| Crystal | Space group | Functional | Remark | Total-energy difference E − E_P4/mmm [meV/atom] |
|---|---|---|---|---|
| Ag₇Cu | Pmmm | vdW-DF-cx | doubtful: it includes the strain energy of another functional's geometry | 11.80 |
| CrCo | R-3m | MACE-MPA-0 (machine-learned potential) | - | 106.5 |